## CsCl-type RhTi, geometry optimized at the r²SCAN level
DFT-HSE06 results
remark: the lattice has imaginary phonons at 295 K in one or more functionals
ballistic conductance per unit area across the (001) plane: 1.31 ×10¹⁵ S/m²
ballistic conductance per unit area across the (110) plane: 1.34 ×10¹⁵ S/m²
ballistic conductance per unit area across the (111) plane: 1.36 ×10¹⁵ S/m²

## orthorhombic Y3Ge5, r2SCAN cell and atomic positions, with b > c > a
DFT-r2SCAN results
ballistic conductance per unit area across the (111) plane: 0.221 ×10¹⁵ S/m²

## GaRhLi2 in F-43m, geometry optimized at the r²SCAN level
r2SCAN+SOC results
ballistic conductance per unit area across the (001) plane: 0.806 ×10¹⁵ S/m²
ballistic conductance per unit area across the (110) plane: 0.762 ×10¹⁵ S/m²
ballistic conductance per unit area across the (111) plane: 0.764 ×10¹⁵ S/m²

## Al2BaGe2 in Pnma, r2SCAN-relaxed structure, b < a < c
DFT-HSE06 results
remark: its Fermi surface is small, so slight doping could change this greatly
ballistic conductance per unit area across the (111) plane: 0.0242 ×10¹⁵ S/m²

## Ag2Te2O7 in Imma, r2SCAN structure, axes a < c < b
DFT-r2SCAN results
remark: its Fermi surface is small, so slight doping could change this greatly; it has a gap, or nearly one, in some functional, so may be no metal
ballistic conductance per unit area across the (001) plane: 0.0195 ×10¹⁵ S/m²
ballistic conductance per unit area across the (100) plane: 0.0264 ×10¹⁵ S/m²
ballistic conductance per unit area across the (010) plane: 0.0327 ×10¹⁵ S/m²
ballistic conductance per unit area across the (110) plane: 0.0274 ×10¹⁵ S/m²
ballistic conductance per unit area across the (101) plane: 0.0245 ×10¹⁵ S/m²
ballistic conductance per unit area across the (011) plane: 0.0252 ×10¹⁵ S/m²

## alpha-NiAs2, r2SCAN-relaxed structure, a < b < c
DFT-r2SCAN results
ballistic conductance per unit area across the (111) plane: 0.130 ×10¹⁵ S/m²

## Ir2SrB2 in Fddd, r2SCAN-relaxed structure, a < b < c
DFT-r2SCAN results
ballistic conductance per unit area across the (111) plane: 0.184 ×10¹⁵ S/m²

## Pt3NaB in P6/mmm, geometry optimized at the r²SCAN level
DFT-PBEsol results
ballistic conductance per unit area across the (0001) plane: 0.575 ×10¹⁵ S/m²
ballistic conductance per unit area across the (10-10) plane: 0.521 ×10¹⁵ S/m²
ballistic conductance per unit area across the (11-20) plane: 0.546 ×10¹⁵ S/m²
ballistic conductance per unit area across the (10-11) plane: 0.603 ×10¹⁵ S/m²

## ZrAs2 in Pnma, r2SCAN-relaxed structure, b < a < c
DFT-r2SCAN results
ballistic conductance per unit area across the (111) plane: 0.108 ×10¹⁵ S/m²

## Ru8La3B6 in Fmmm, r2SCAN-relaxed structure, a < b < c
LAK results
ballistic conductance per unit area across the (001) plane: 0.382 ×10¹⁵ S/m²
ballistic conductance per unit area across the (100) plane: 0.560 ×10¹⁵ S/m²
ballistic conductance per unit area across the (010) plane: 0.382 ×10¹⁵ S/m²
ballistic conductance per unit area across the (110) plane: 0.536 ×10¹⁵ S/m²
ballistic conductance per unit area across the (101) plane: 0.553 ×10¹⁵ S/m²
ballistic conductance per unit area across the (011) plane: 0.411 ×10¹⁵ S/m²

## Sn3AuBa in I4mm, geometry optimized at the r²SCAN level
r2SCAN+SOC results
ballistic conductance per unit area across the (001) plane: 0.117 ×10¹⁵ S/m²
ballistic conductance per unit area across the (100) plane: 0.340 ×10¹⁵ S/m²
ballistic conductance per unit area across the (110) plane: 0.329 ×10¹⁵ S/m²
ballistic conductance per unit area across the (101) plane: 0.314 ×10¹⁵ S/m²
ballistic conductance per unit area across the (111) plane: 0.318 ×10¹⁵ S/m²

## AlLuSi in Cmcm, r2SCAN cell and atomic positions, with b > c > a
r2SCAN+SOC results
ballistic conductance per unit area across the (111) plane: 0.454 ×10¹⁵ S/m²

## rutile-type OsO2, geometry optimized at the r²SCAN level
DFT-r2SCAN results
ballistic conductance per unit area across the (001) plane: 0.406 ×10¹⁵ S/m²
ballistic conductance per unit area across the (100) plane: 0.458 ×10¹⁵ S/m²
ballistic conductance per unit area across the (110) plane: 0.476 ×10¹⁵ S/m²
ballistic conductance per unit area across the (101) plane: 0.433 ×10¹⁵ S/m²
ballistic conductance per unit area across the (111) plane: 0.438 ×10¹⁵ S/m²

## In3Mg in Pm-3m
LAK results
remark: not checked against measurements
ballistic conductance per unit area across the (001) plane: 0.792 ×10¹⁵ S/m²
ballistic conductance per unit area across the (110) plane: 0.801 ×10¹⁵ S/m²
ballistic conductance per unit area across the (111) plane: 0.779 ×10¹⁵ S/m²
direction-averaged specific Sharvin conductance: 0.794 ×10¹⁵ S/m²

## Mn5Si3-type Y5Si3, geometry optimized at the r²SCAN level
DFT-PBEsol results
ballistic conductance per unit area across the (0001) plane: 0.204 ×10¹⁵ S/m²
ballistic conductance per unit area across the (10-10) plane: 0.178 ×10¹⁵ S/m²
ballistic conductance per unit area across the (11-20) plane: 0.177 ×10¹⁵ S/m²
ballistic conductance per unit area across the (10-11) plane: 0.202 ×10¹⁵ S/m²

## SnPtLu in P-62m, geometry optimized at the r²SCAN level
LAK results
ballistic conductance per unit area across the (0001) plane: 0.406 ×10¹⁵ S/m²
ballistic conductance per unit area across the (10-10) plane: 0.181 ×10¹⁵ S/m²
ballistic conductance per unit area across the (11-20) plane: 0.175 ×10¹⁵ S/m²
ballistic conductance per unit area across the (10-11) plane: 0.377 ×10¹⁵ S/m²

## B31 NiSi
TASK results
remark: not checked against measurements
ballistic conductance per unit area across the (111) plane: 0.603 ×10¹⁵ S/m²
direction-averaged specific Sharvin conductance: 0.591 ×10¹⁵ S/m²

## In4Ni2Lu5 in Pbam, r2SCAN-relaxed structure, c < a < b
LAK results
ballistic conductance per unit area across the (111) plane: 0.471 ×10¹⁵ S/m²

## Cu2GeS3 in Imm2, r2SCAN cell and atomic positions, with b > c > a
DFT-PBEsol results
remark: its Fermi surface is small, so slight doping could change this greatly; it has a gap, or nearly one, in some functional, so may be no metal
ballistic conductance per unit area across the (111) plane: 0.0499 ×10¹⁵ S/m²

## Ni7Lu3B2 in P6_3/mmc, geometry optimized at the r²SCAN level
DFT-r2SCAN results
ballistic conductance per unit area across the (0001) plane: 0.513 ×10¹⁵ S/m²
ballistic conductance per unit area across the (10-10) plane: 0.334 ×10¹⁵ S/m²
ballistic conductance per unit area across the (11-20) plane: 0.338 ×10¹⁵ S/m²
ballistic conductance per unit area across the (10-11) plane: 0.368 ×10¹⁵ S/m²

## MnP-type RhSi
TASK results
remark: not checked against measurements
ballistic conductance per unit area across the (111) plane: 0.348 ×10¹⁵ S/m²
direction-averaged specific Sharvin conductance: 0.276 ×10¹⁵ S/m²

## Sn2RhCa in Cmcm, r2SCAN cell and atomic positions, with b > c > a
r2SCAN+SOC results
ballistic conductance per unit area across the (001) plane: 0.367 ×10¹⁵ S/m²
ballistic conductance per unit area across the (100) plane: 0.447 ×10¹⁵ S/m²
ballistic conductance per unit area across the (010) plane: 0.305 ×10¹⁵ S/m²
ballistic conductance per unit area across the (110) plane: 0.434 ×10¹⁵ S/m²
ballistic conductance per unit area across the (101) plane: 0.436 ×10¹⁵ S/m²
ballistic conductance per unit area across the (011) plane: 0.369 ×10¹⁵ S/m²

## Pd2B in Pnnm, r2SCAN structure, axes c < a < b
DFT-r2SCAN results
ballistic conductance per unit area across the (111) plane: 0.557 ×10¹⁵ S/m²

## Pt2B in P6_3/mmc, geometry optimized at the r²SCAN level
LAK results
remark: the lattice has imaginary phonons at 295 K in one or more functionals
ballistic conductance per unit area across the (0001) plane: 0.726 ×10¹⁵ S/m²
ballistic conductance per unit area across the (10-10) plane: 0.845 ×10¹⁵ S/m²
ballistic conductance per unit area across the (11-20) plane: 0.875 ×10¹⁵ S/m²
ballistic conductance per unit area across the (10-11) plane: 0.849 ×10¹⁵ S/m²

## NiW3B3 in Cmcm, r2SCAN-relaxed structure, a < b < c
DFT-HSE06 results
ballistic conductance per unit area across the (001) plane: 0.466 ×10¹⁵ S/m²
ballistic conductance per unit area across the (100) plane: 0.459 ×10¹⁵ S/m²
ballistic conductance per unit area across the (010) plane: 0.527 ×10¹⁵ S/m²
ballistic conductance per unit area across the (110) plane: 0.472 ×10¹⁵ S/m²
ballistic conductance per unit area across the (101) plane: 0.461 ×10¹⁵ S/m²
ballistic conductance per unit area across the (011) plane: 0.532 ×10¹⁵ S/m²

## ZnPt5As in P4/mmm, geometry optimized at the r²SCAN level
DFT-PBEsol results
ballistic conductance per unit area across the (001) plane: 0.503 ×10¹⁵ S/m²
ballistic conductance per unit area across the (100) plane: 0.501 ×10¹⁵ S/m²
ballistic conductance per unit area across the (110) plane: 0.514 ×10¹⁵ S/m²
ballistic conductance per unit area across the (101) plane: 0.512 ×10¹⁵ S/m²
ballistic conductance per unit area across the (111) plane: 0.517 ×10¹⁵ S/m²

## bcc Ca
LAK results
remark: not checked against measurements; the lattice has imaginary phonons at 295 K in one or more functionals
ballistic conductance per unit area across the (001) plane: 0.715 ×10¹⁵ S/m²
ballistic conductance per unit area across the (110) plane: 0.698 ×10¹⁵ S/m²
ballistic conductance per unit area across the (111) plane: 0.675 ×10¹⁵ S/m²
direction-averaged specific Sharvin conductance: 0.698 ×10¹⁵ S/m²

## L12 Cu3Au in Pm-3m
TASK results
remark: not checked against measurements
ballistic conductance per unit area across the (001) plane: 0.816 ×10¹⁵ S/m²
ballistic conductance per unit area across the (110) plane: 0.871 ×10¹⁵ S/m²
ballistic conductance per unit area across the (111) plane: 0.866 ×10¹⁵ S/m²
direction-averaged specific Sharvin conductance: 0.849 ×10¹⁵ S/m²

## SrAg2 in Imma, r2SCAN structure, axes a < b < c
DFT-PBEsol results
ballistic conductance per unit area across the (111) plane: 0.433 ×10¹⁵ S/m²

## B1 LaS, geometry optimized at the r²SCAN level
r2SCAN+SOC results
remark: without dispersion, so weakly bound layers or chains may lie too far apart
ballistic conductance per unit area across the (001) plane: 0.640 ×10¹⁵ S/m²
ballistic conductance per unit area across the (110) plane: 0.662 ×10¹⁵ S/m²
ballistic conductance per unit area across the (111) plane: 0.672 ×10¹⁵ S/m²

## Pd3Pb in Pm-3m, r2SCAN structure
DFT-PBEsol results
ballistic conductance per unit area across the (001) plane: 0.0961 ×10¹⁵ S/m²
ballistic conductance per unit area across the (110) plane: 0.107 ×10¹⁵ S/m²
ballistic conductance per unit area across the (111) plane: 0.106 ×10¹⁵ S/m²

## Nb3Te4 in P6_3/m, geometry optimized at the r²SCAN level
DFT-HSE06 results
remark: without dispersion, so weakly bound layers or chains may lie too far apart
ballistic conductance per unit area across the (0001) plane: 0.289 ×10¹⁵ S/m²
ballistic conductance per unit area across the (10-10) plane: 0.0377 ×10¹⁵ S/m²
ballistic conductance per unit area across the (11-20) plane: 0.0380 ×10¹⁵ S/m²
ballistic conductance per unit area across the (10-11) plane: 0.269 ×10¹⁵ S/m²